{"formula": "AlBaSnZn₂", "sg": "I4mm, tetragonal", "xc": "r2SCAN+D3(BJ)+SOC", "formation enthalpy [eV atom⁻¹]": -0.37}